DFT results

| Crystal | Symmetry | System | Functional | Remark | Result |
|---|---|---|---|---|---|
| wurtzite AlN | P63mc | Ga on Al's site next to a vacancy of Al, net spin 2 μB at charge +1 and 3 μB at charge 0 | r²SCAN | may be a broken-symmetry spin state; this method missed its lab check | (+/0) level relative to the valence band maximum 0.34 eV; (+/0) level's depth below the conduction band minimum 4.57 eV |
| 2H-molybdenum(IV) selenide | - | silver dopant on a molybdenum site (AgMo) | r²SCAN+rVV10 with HSE06 band edges | less sure for a partly filled d or f shell | (0/-) level relative to the valence band maximum 0.69 eV; (0/-) level's depth below the conduction band minimum 0.70 eV |
| corundum (aluminium oxide) | - | nickel in an interstitial position (Ni_i), net spin 0 μB at charge 0 and 1 μB at charge -1 | HSE06 | one charge is never the lowest (negative U) | (0/-) level relative to the valence band maximum 8.01 eV; (0/-) level's depth below the conduction band minimum 0.10 eV |
| rock-salt PbSe | Fm-3m | Ag on Pb's site | HSE06 + a hydrogenic model with r²SCAN's band mass | spin-orbit coupling matters here, and is left out; less sure for a partly filled d or f shell; this method missed its lab check | (0/-) level relative to the valence band maximum 0.00 eV; (0/-) level's depth below the conduction band minimum 0.72 eV |
| an extra Rh atom in amorphous SiO2 of ordinary density, built by bond switching | - | mean over cells' lowest sites | r²SCAN | not checked against measurements; the glass is a bond-switching model | (2+/+) level relative to the valence band maximum 0.78 eV; (+/0) level relative to the valence band maximum 3.33 eV; (0/-) level relative to the valence band maximum 4.70 eV |
| ordered Hf0.5Zr0.5O2 | P21 | gadolinium dopant on a hafnium site (GdHf), an ordered alloy | r²SCAN with HSE06 band edges + a polaron self-interaction correction | a charge may not be stable; the host's gap may be too narrow; the carriers probably lie mostly on the host's atoms; this method missed its lab check; 4f levels left out | (0/-) level relative to the valence band maximum 0.78 eV; (0/-) level's depth below the conduction band minimum 4.93 eV |
| α-quartz silicon dioxide | P3221 | phosphorus dopant on a silicon site neighboring a magnesium dopant on a silicon site (PSi–MgSi), net spin 1 μB at charge -2 and 0 μB at charge -3 | DD-r²SCAN | one charge is never the lowest (negative U); the pair isn't bound at some charges; an unsure charge correction | (2-/3-) level relative to the valence band maximum 8.62 eV; (2-/3-) level's depth below the conduction band minimum 1.96 eV |
| V_N–Bi_B pair in isolated 1L h-BN | - | - | r²SCAN+rVV10 + SOC | such values missed their lab check | (+/0) level relative to the valence band maximum 1.19 eV; ε(+1/0) − E_vac -4.85 eV; (0/-) level relative to the valence band maximum 3.29 eV; ε(0/-1) − E_vac -2.75 eV |
| c-indium sesquioxide | - | nitrogen dopant on an oxygen site (NO), net spin 0 μB at charge +5 and 1 μB at charge +4 | DD-r²SCAN | it has rearranged away from the named sites; an unsure charge correction; the same atoms are lower as another defect; the host itself traps this carrier about as well | (5+/4+) level relative to the valence band maximum 0.47 eV; (5+/4+) level's depth below the conduction band minimum 3.05 eV |
| baddeleyite-type hafnium dioxide | - | sulfur dopant on an oxygen site neighboring a magnesium dopant on a hafnium site (SO–MgHf), in its lowest form at each charge | DD-r²SCAN | its two charges lie on unlike sites or axes; not checked against measurements | (0/2-) level relative to the valence band maximum 2.98 eV; rate of change with pressure of E_T − E_V for the (0/-2) level -6 meV/GPa; d[E_C − ε(0/-2)]/dP 13 meV/GPa |
| H adatom on free-standing monolayer 2H-MoS2 | - | - | HSE06 | a charge is only barely stable; such values missed their lab check | (0/-) level relative to the valence band maximum 2.13 eV; (0/-) level's depth below the conduction band minimum 0.09 eV; ε(0/-1) − E_vac -4.25 eV |
| As on W's site in free-standing monolayer 2H-WSe2 | - | - | HSE06 | such values missed their lab check | (0/-) level relative to the valence band maximum 1.12 eV; (0/-) level's depth below the conduction band minimum 0.96 eV; ε(0/-1) − E_vac -4.36 eV; (-/2-) level relative to the valence band maximum 2.22 eV; (-/2-) level's depth below the conduction band minimum -0.15 eV; ε(-1/-2) − E_vac -3.25 eV |